Simulation summary

monoclinic hafnium dioxide (P21/c), nitrogen–barium complex (N_O–Ba_Hf), charge state -1, at the O site coordinated by 3 Hf at 2.04–2.14 Å / DFT-r2SCAN (remark: such values missed their lab check, which had only other elements; the frozen core may make Hf's shifts 10 to 20% too large) / initial-state shift in Hf 4f core-electron binding energy (ΔCEBE) from its perfect-crystal value, for a single atom 2.4 Å from the defect center: -0.54 eV / initial-state shift in Hf 4f core-electron binding energy (ΔCEBE) from its perfect-crystal value, for a single atom 2.5 Å from the defect center: -0.37 eV / initial-state shift in Hf 4f core-electron binding energy (ΔCEBE) from its perfect-crystal value, for a single atom 3.4 Å from the defect center: -0.07 eV